Computed values

[r²SCAN+rVV10] acetic acid adsorbed on GaN(10-10), with one NH2 on each top Ga and one H on each top N, coverage 1.01 per nm², reacted: split into C2H3O2 (unbound) and H (on N), 1 O-H bond opened (remark: not checked against measurements; other products may be lower): reaction energy for chemisorption from the gas, with reaction at the surface (negative = exothermic) = -1.27 eV